With r2SCAN+rVV10, we obtain for monoclinic ordered Cd$_{0.5}$Zn$_{0.5}$Te$_{0.75}$Se$_{0.25}$ in C2, No. 5 a density of 5.73 g/cm³, an energy above competing phases of 23 meV/atom and a cohesive energy of 2.61 eV/atom.
With derived from AMSET without the carriers' screening of phonons (r2SCAN's bands fitted to HSE06's, with spin-orbit coupling), and from the phonons' Boltzmann equation (r2SCAN+rVV10), we obtain for chalcopyrite Ga2AsP in I-42d a peak figure of merit with holes at 600 K for the lattice scaled from 300 K of 0.114.